DFT results

crystal & symmetry & case & functional & remark & surface energy γ [J/m2] \\
\hline
rhombohedral PbMgO₃(0001) & R3̄, rhombohedral & - & r2SCAN & - & 1.08 \\
cubic Rb₂Pb₂O₃(301) & I2₁3, cubic & - & r2SCAN & may be polar & 0.48 \\
orthorhombic La₃InTe₆(110) & Cmc2₁, orthorhombic & - & r2SCAN & - & 0.38 \\
tetragonal Ti₂Cu₃(112) & P4/nmm, tetragonal & - & r2SCAN & - & 2.04 \\
tetragonal Ti₄MnSb₂(110) & I4/mcm, tetragonal & - & r2SCAN & - & 0.98 \\
orthorhombic MgFeIr(011) & Imma, orthorhombic & - & r2SCAN & - & 1.92 \\
Ta3Si2 & P4/mbm & (111) surface & r2SCAN & - & 2.29 \\
hexagonal Hf₅Sn₃B(112̄0) & P6₃/mcm, hexagonal & - & r2SCAN & - & 1.58 \\